Simulation summary

HISS run on an O vacancy near the interface of amorphous Al2O3 on ZnO(11-20), 4.2 Å into the amorphous Al2O3 from interface 1, at a site bonded to 3 Al (remark: one site in one model; shallow levels aren't counted; a lower structure may be missing) finished: charge state stable throughout the band gap of ZnO = 2 e